formula  system  theory  remark  transition level above valence band of amorphous Si3N4 (-2/-3) [eV]
vacant N site near the interface of SiO$_{2}$ on Si$_{3}$N$_{4}$  distance to interface 2 = 5.0 Å, in a-Si$_{3}$N$_{4}$, Si coordination number 3  HISS  one site in one model; one charge is only metastable; the glass itself may hold the carrier; not converged with the cell's size; the same calculation in HSE06 missed its lab check  5.42